When SbNi2GaO6 (R3) is calculated with SCAN+rVV10, the electron effective mass is 0.31 electron masses.
We ran PBEsol on beta-PbCsBr3 and found that its electron effective mass is 0.21 electron masses.
When beta-PbO (Pbcm) (at 3 GPa) is calculated with LDA, the electron effective mass is 0.27 electron masses.
We ran PBEsol on TiCdTeO6 (P-31c) and found that its electron effective mass is 0.51 electron masses.
When La2Cs2TeSe3 (P3m1) ((11-20) plane strained biaxially by +3%, remaining dimensions unchanged) is calculated with PBEsol (remark: doubtful), the electron effective mass is 0.60 electron masses.
We ran r2SCAN on TiZrHf2O8 (P-42m) (+0.5% biaxial strain parallel to (001)) (remark: doubtful) and found that its electron effective mass is 2.02 electron masses.
When GaInLi2S4 (I-42m) is calculated with LMBJ, the electron effective mass is 0.34 electron masses.
We ran LAK on Hf2ZrGeO8 (P-42m) and found that its electron effective mass is 1.78 electron masses.
When ZnInGaSe2Te2 (C2) is calculated with HSE06 (remark: doubtful), the electron effective mass is 0.22 electron masses.
When GaCuSi2O6 (R3) (-1% biaxial strain parallel to (0001)) is calculated with TASK, the electron effective mass is 0.42 electron masses.
When PbB2ZrO6 (R-3) is calculated with HSE06, the electron effective mass is 1.01 electron masses.
When beta-CuCNS (R3m) (uniaxial strain ε = +0.8% along [11-20]) is calculated with HSE06, the electron effective mass is 0.51 electron masses.
We ran HSE06 on NbHf2LuO8 (I-4m2) (remark: doubtful: two programs disagree under PBEsol) and found that its electron effective mass is 1.09 electron masses.
When cubic double perovskite NbYBa2O6 is calculated with LDA (remark: doubtful), the electron effective mass is 0.64 electron masses.
We ran rVV10 on C12H36Cl12O6S6Tc3 (P-1) (3 GPa) (remark: doubtful) and found that its electron effective mass is 4.43 electron masses.
We ran AK13 on AgMgCl3 (P2_1/m) and found that its electron effective mass is 0.72 electron masses.
We ran SCAN+rVV10 on CsK5Sb2 (P3m1) and found that its electron effective mass is 0.17 electron masses.
We ran PBEsol on rhombohedral perovskite GaLaO3 and found that its electron effective mass is 0.50 electron masses.
We ran r2SCAN+D3(BJ)-ATM on C8H26Al2N4 (P-1) (+2% biaxial strain in the (001) plane) and found that its electron effective mass is 1.23 electron masses.
When Hg3Mg2S4Se (Imm2) is calculated with PBEsol, the electron effective mass is 0.09 electron masses.
We ran r2SCAN on MgZnS2 (Pmc21) (-3.6% uniaxial strain along [010], other dimensions held) and found that its electron effective mass is 0.25 electron masses.
When hexagonal ZnIn2S4 (P-3m1) is calculated with HSE06+D3, the electron effective mass is 0.26 electron masses.
We ran r2SCAN on Al2TeO6 (P-31m) ((11-20) plane strained biaxially by +3%, remaining dimensions unchanged) and found that its electron effective mass is 0.30 electron masses.
We ran PBEsol on Cd3SbBr3 (Pm) and found that its electron effective mass is 0.14 electron masses.
When ilmenite SnCdO3 (uniaxial strain ε = -2.4% along [1-100]) is calculated with r2SCAN+D3(BJ)-ATM, the electron effective mass is 0.21 electron masses.
We ran TASK on YbFCl (P4/nmm) (6 GPa) and found that its electron effective mass is 0.46 electron masses.
When F (R-3m) (8 GPa) is calculated with HSE06+D3 (remark: doubtful: two programs disagree under rVV10), the electron effective mass is 1.12 electron masses.
When N-Nb2O5 (-2.4% biaxial strain parallel to (001)) is calculated with r2SCAN (remark: doubtful: the cell isn't fully relaxed), the electron effective mass is 0.80 electron masses. When unstrained Nb2O5 (phase not stated) is measured, the electron mass is 3 m_e (density-of-states).
When Cd2GeTe4 (I-42m) is calculated with r2SCAN, the electron effective mass is 0.75 electron masses.
We ran r2SCAN on ordered Sn0.8Ge0.2Te (I4) (+2% biaxial strain parallel to (001)) and found that its electron effective mass is 0.18 electron masses.
We ran PBEsol on NiRbCsH4 (I-4m2) and found that its electron effective mass is 0.65 electron masses.
When C2H4P4 (Cc) is calculated with MS-B86bl (remark: doubtful), the electron effective mass is 5.18 electron masses.